Crystal & Symmetry & Method & Formation energy [eV/atom] \\
\hline
Y₂AlSn & P2₁/m, no. 11 & r²SCAN & -0.7 \\
Sc9ZrIn2 & P4/mmm & r²SCAN & -0.2 \\